Computed values

GGA-PBE predicts that an isolated sheet of GeBiSbTe4 (biaxial strain ε_∥ = +1%) (remark: doubtful) has a conduction band minimum below the vacuum level of 5.05 eV.

r²SCAN gives a two-dimensional (2D) nanosheet of AlCl3 a conduction band minimum below the vacuum level of 2.00 eV.